PBEsol ΔSCF on r2SCAN+rVV10 geometries run on bare Rh(111), surface Rh atom (bonded to H and 9 Rh; level with the adsorbate-free surface's top heavy atom; one of 2 alike) beside reacted CH2 (split into CH (on Rh) and H (on Rh)), coverage 1.01 per nm² (remark: other products may be lower) finished: Rh 3d5/2 XPS peak position on a Fermi-referenced binding-energy scale calibrated with one measured line = 306.74 eV, Rh 3d5/2 core-level shift with respect to the substrate line = -0.48 eV